Computed values

Measurements on unstrained SnS2 (berndtite, P-3m1) find a density of 4.5 g/cm³ (synthetic). Measurements on unstrained SnS2 (hexagonal, P-3m1) find a = 3.65, c = 5.88 Å. At the PBE+D3(BJ) level, 2H-stannic sulfide in #164 (-1.5% biaxial strain in the (0001) plane) shows a lattice constant a of 3.613 Å, a lattice constant c of 5.865 Å, a density of 4.579 g/cm³, a mean distance to the nearest neighbour of 2.568 Å, a shortest distance from Sn to its first shell of neighbours of 2.568 Å and a longest distance from Sn to its first shell of neighbours of 2.568 Å. In the lab, BP (cubic, F-43m) shows a density of 2.97 g/cm³. According to DFT-PBEsol, wurtzite boron monophosphide in #186 has a lattice constant a of 3.183 Å, a lattice constant c of 5.280 Å, a density of 2.996 g/cm³, a mean distance to the nearest neighbour of 1.954 Å, a shortest distance from B to its first shell of neighbours of 1.954 Å and a longest distance from B to its first shell of neighbours of 1.975 Å.